Simulation summary

Q: What does GGA-PBEsol give for Zn replacing Ga (Zn(Ga)) in Sc2GaAlN4 (Pm) (1 in every 4 substituted)?
A: The net spin moment of the cell is 1 μB and the largest spin moment on one atom is 0.250 μB.

Q: What does r²SCAN give for N replacing O (N(O)) (site 2 of 2) in Ba3Fe2O5Te (P4/mmm) (1 in every 15 substituted) (remark: not the ground state)?
A: The net spin moment of the cell is 28.83 μB and the largest spin moment on one atom is 3.851 μB.

Task: estimate the WC result for the neutral P self-interstitial (P(i)) in B4P2AsSb (P-4m2) (32-atom simulation cell).
Answer: net spin moment of the cell 0.986 μB and largest spin moment on one atom 0.199 μB

Q: What does GGA-PBEsol give for Al replacing B (Al(B)) (7-fold site) in FeB4 (P63/mmc) (1 in every 32 substituted) (remark: doubtful)?
A: The net spin moment of the cell is 3.643 μB and the largest spin moment on one atom is 0.959 μB.

Q: What does PBEsol+SOC give for Fe replacing vanadium (Fe(V)) (site 1 of 3) in TaV3Ga2C2 (P3m1) (16.7% Fe substitution) (remark: doubtful)?
A: The net spin moment of the cell is 1.66 μB.

Q: What does AM05 give for Bi replacing Hf (Bi(Hf)) in Hf2CN4 (P-3m1) (1 in every 8 substituted) (remark: doubtful: the moment doesn't fit the electron count, so bands are partly filled on this k-mesh)?
A: The net spin moment of the cell is 0.840 μB and the largest spin moment on one atom is 0.103 μB.

Task: estimate the GGA-PBEsol result for a neutral missing Co atom (V(Co)) in MgZrCo4 (F-43m) (24-atom simulation cell) (remark: doubtful).
Answer: net spin moment of the cell 12.61 μB

Q: What does GGA-PBEsol give for Ir replacing In (Ir(In)) in wurtzite InP (1 in every 18 substituted) (remark: doubtful)?
A: The net spin moment of the cell is 0.500 μB and the largest spin moment on one atom is 0.135 μB.

Task: estimate the r²SCAN result for a neutral missing Y atom (V(Y)) in LiYPo2 (R-3m) (28-atom simulation cell) (remark: doubtful).
Answer: net spin moment of the cell 1 μB

Task: estimate the r²SCAN result for Mn substituting for Mg (5-fold site) in Mg3BN3 (P4/mmm) (1 in 24).
Answer: net spin moment of the cell 5 μB and largest spin moment on one atom 3.938 μB

Task: estimate the r²SCAN result for neutral Ar at an interstitial site (Ar(i)) in GdMnGe2O7 (Cmme) (44-atom simulation cell).
Answer: net spin moment of the cell 44 μB and largest spin moment on one atom 6.755 μB

Q: What does r²SCAN give for Pb replacing Ir (Pb(Ir)) in a sheet of IrSF (1 in every 12 substituted)?
A: The net spin moment of the cell is 1 μB and the largest spin moment on one atom is 0.093 μB.